Computed values

DFT-LDA gives monoclinic Zr₃CN₂ in C2/m (C2/m ordered phase, 56% dissimilar pairs) (remark: doubtful: it includes the strain energy of another functional's geometry) an energy difference ΔE with respect to the C2/m arrangement having 50% dissimilar-atom pairs of -0.980 meV/atom. r²SCAN gives monoclinic Ta₂Nb₄C₃ in C2/m (C2/m ordered phase, 44% dissimilar pairs) (remark: doubtful: it includes the strain energy of another functional's geometry) an energy difference ΔE with respect to the C2/m arrangement having 50% dissimilar-atom pairs of -0.102 meV/atom. DFT-LDA predicts that trigonal Sc₂InN₃ in P3̄m1 (remark: doubtful: it includes the strain energy of another functional's geometry) has an energy difference ΔE with respect to the C2/m arrangement having 50% dissimilar-atom pairs of -11.31 meV/atom.